We ran DFT-PBEsol on ordered Mg$_{0.75}$Zn$_{0.25}$O (space group Cmmm) and found that its bulk modulus is 164 GPa.